DFT results

an O vacancy near the interface of amorphous Al2O3 on β-Ga2O3(-201), 2.6 Å into the amorphous Al2O3 from interface 2, at a site bonded to 3 Al; r2SCAN (remark: one site in one model; shallow levels aren't counted; includes a wider rearrangement of the stack; a lower structure may be missing); stable charge with the Fermi level at the VBM of β-Ga2O3 2 e; stable charge with the Fermi level at the CBM of β-Ga2O3 0.00 e